Compound	Symmetry	Theory	Bulk modulus [GPa]	experiment
MgCdZn2O4	No. 6	MACE-MPA-0 (machine-learned potential)	108	-
γ-nickel	-	DFT (r2SCAN)	218	bulk modulus 186 GPa (300 K)